Calculations on ScInS$_{3}$ (I4$_{1}$/amd, tetragonal) with an optimally tuned hybrid (PBE-based, with a spin-orbit correction) yield a calculated excess of the least direct gap over the band gap, by the optimally tuned hybrid of 0.00 eV.

With an optimally tuned hybrid (PBE-based, with a spin-orbit correction), we obtain for Tl$_{4}$As$_{2}$S$_{5}$ (Cm, monoclinic) a calculated excess of the least direct gap over the band gap, by the optimally tuned hybrid of 0.37 eV.